First-principles data

Compound & Case & Method & Remark & Result \\
\hline
Rh(CH2CHCH2)(CO)2 + CH4 → RhH(CH2CHCH2)(CH3)(CO)2 (gas phase, oxidative addition) & - & PBE0-D3(BJ)//ωB97X-D3(BJ) & the same calculation in ωB97M-V missed its lab check on activation energies & enthalpy barrier at 298 K with respect to the free reactants on the singlet potential energy surface 156.6 kJ mol⁻¹ \\
protolytic elimination of HI from SiH2I2 + CH3C(O)OH to form SiH2IOC(CH3)(O) in the gas phase & - & CCSD(T)//ωB97X-D3(BJ) & the same calculation in ωB97M-V missed its lab check on activation energies; its basis overbinds saddles with such heavy atoms, so the barrier is probably too low & enthalpy barrier at 298 K with respect to the free reactants on the singlet potential energy surface 49.3 kJ mol⁻¹ \\
protolysis reaction RhCl(PF3)2(g) + (CH3)2NNH2(g) → Rh(CH3N(CH3)NH)(PF3)2(g) + HCl(g) & - & ωB97M-V//ωB97X-D3(BJ) & this method missed its lab check on activation energies; the saddle lies below the separated products & enthalpy barrier at 298 K with respect to the free reactants on the singlet potential energy surface -49.5 kJ mol⁻¹ \\
gas-phase reaction of the rhodium amidinate complex Rh(Me-amd)(CO)2 with CH3 to form Rh(CH3NC(CH3)NCH2)(CO)2 and CH4 & Me-amd: N,N'-dimethylacetamidinate & r2SCAN-D4//ωB97X-D3(BJ) & the same calculation in ωB97M-V missed its lab check on activation energies & activation enthalpy at 298 K relative to the separated reactants on the doublet surface 12.7 kJ mol⁻¹ \\
the gas-phase addition Ta((CH3)3CN)(N(CH3)2)3 + Si2H6 → Ta(SiH3NC(CH3)3)(N(CH3)2)3(SiH3) & - & ωB97M-V//ωB97X-D3(BJ) & not checked against measurements; a lower saddle may exist & enthalpy barrier at 298 K with respect to the free reactants on the singlet potential energy surface 118.9 kJ mol⁻¹ \\
gas-phase ligand-exchange reaction BBr(CH3)2 + Al(CH3)3 → B(CH3)3 + Al(CH3)2Br & - & PBE0-D3(BJ)//ωB97X-D3(BJ) & not checked against measurements & enthalpy barrier at 298 K with respect to the free reactants on the singlet potential energy surface -27.3 kJ mol⁻¹ \\